Calculated properties

MoHBr3 adsorbed on Mo(110) by rev-vdW-DF2 (remark: this method missed its lab check; some starts fell apart, so it may be short-lived) -> formation energy relative to Mo(s), HBr(g) and H2(g) -5.84 eV
amorphous Al2O3 film on amorphous In3GaZn2O8, Al atom (bonded to 4 O at 1.72 to 1.84 Å; 2.1 Å from the defect's centre; 1.9 Å into the amorphous Al2O3 from the interface) at an O vacancy (charge 0; 0.1 Å into the amorphous In3GaZn2O8 from the interface) in a stack by r2SCAN ΔSCF on HSE06 geometries (remark: atoms' shifts narrowly missed their lab check; one small model of the interface; not converged with the cell's size; the frozen core made Al's shifts 12% off in test molecules) -> Al 2p core-level shift with respect to the mean binding energy in the interior of a-Al2O3 without the defect -0.02 eV
diamond cubic silicon in #227, substitutional Ge impurity neighboring a Fe interstitial defect, charge +1, spin 3/2, about Cs symmetry, nucleus: Si with 4 Si at 2.35 to 2.39 Å and 1 Fe at 2.78 Å, 2.78 Å from the atom with the most spin, mean of 2 alike by DD-PBE0 on HSE06 geometries -> integrated spin magnetization in the atom's Voronoi volume -0.011 electrons
atomic H adsorbed on Ru(0001) precovered with 2.5 chd per nm², 1.59 nm² cell, chd: 1,3-cyclohexadiene by rev-vdW-DF2 -> closest H(ads)–Ru(surf) contact 1.89 angstrom
surface of dried amorphous SiO2, with exposed Si atoms under strain and 1.4 free OH per square nanometre, C atom (bonded to 3 H and Si; one of 3 alike) of intact adsorbed SiMe3(OMe), coverage 0.69 per nm² by r2SCAN ΔSCF on r2SCAN+rVV10 geometries (remark: its lab check passed, but had no case like this; one small patch, and a learned potential made the glass; the surface is metastable, as it has a lower form) -> C 1s core-electron binding energy (CEBE) from the adsorbate-free substrate's vacuum level on a scale anchored to one measured line 290.66 eV
Pca2_1 ZrO2:Ce (12.5% of cation sites) with the dopants placed in successive adjacent cation planes perpendicular to the polar phase's c axis, stress-free, Zr28Ce4O64 cell by HSE06 (remark: not checked against measurements) -> one third of the trace of the optical dielectric tensor 4.80
non-crystalline In–Ga–Zn oxide with [In]:[Ga]:[Zn] = 3:1:2, Zn atom (bonded to 4 O at 1.89 to 2.39 Å), defect-free, quenched sample 3 by LAK on r2SCAN geometries (remark: such values missed their lab check; a learned potential made the glass) -> nuclear quadrupole coupling constant C_Q of ⁶⁷Zn 42.1 MHz
atomic O adsorbed on bare α-Al2O3(1-102), coverage 0.82 per nm² by r2SCAN+rVV10 -> Q_Bader(adsorbate), net -0.74 e, vacuum-level change caused by the adsorbate 0.45 eV, absolute net spin population of the adsorbate from Hirshfeld analysis 0.00 μ_B